DFT results

At the PBEsol level, Lu3S4 (space group I-43d) shows a formation energy of -2.0 eV per atom.

According to r2SCAN+rVV10, Ir2NiCuAl4 (space group Amm2) has a formation energy of -0.7 eV per atom.

According to PBEsol, monoclinic TaCsAs2O8 (space group C2/m) has a formation energy of -1.9 eV per atom.

At the HSE06 level, monoclinic Pt7Cr3 (space group C2/m) (remark: doubtful: it includes the strain energy of another functional's geometry) shows a formation energy of -0.4 eV per atom.

According to OFR2, SnGeO4 (space group I-4m2) has a formation energy of -1.6 eV per atom.

According to HSE06, C5FeS5 (space group C2/c) (remark: doubtful: it includes the strain energy of another functional's geometry) has a formation energy of 0.8 eV per atom.

According to r2SCAN, rhombohedral ZnNiSrSi (space group R3m) has a formation energy of -0.4 eV per atom.

At the PET-OMat-S (machine-learned potential) level, trigonal B2Sb4N3P3 (space group P3m1) (remark: doubtful: it includes the strain energy of another functional's geometry) shows a formation energy of 0.5 eV per atom.

At the SevenNet-l3i5 (machine-learned potential) level, rhombohedral SnCaC2O6 (space group R-3) shows a formation energy of -1.8 eV per atom.

According to MS1, triclinic C6H12P2O8 (space group P-1) (remark: doubtful: it includes the strain energy of another functional's geometry) has a formation energy of -0.6 eV per atom.

According to PBEsol, ZrWN2 (space group P-6) has a formation energy of -1.2 eV per atom.

According to AM05, tetragonal CoLuC2 (space group P4/nmm) (remark: doubtful: it includes the strain energy of another functional's geometry) has a formation energy of -0.4 eV per atom.